When Y-for-Ni substitution at the NiSi/Si interface, NiSi(001) ∥ Si(001) (1.12×10¹⁴ per cm²) is calculated with HSE06 (remark: another sort of site lies lower; an idealized interface; the same calculation in r2SCAN failed its lab check), the electron Schottky barrier height is 0.62 eV and the p-type Schottky barrier height is 0.53 eV.